First-principles data

At the WC level, ordered MgSe0.5Te0.5 (P4/mmm) (remark: doubtful: it includes the strain energy of another functional's geometry) shows a ΔE relative to P3m1 of 4.85 meV/atom.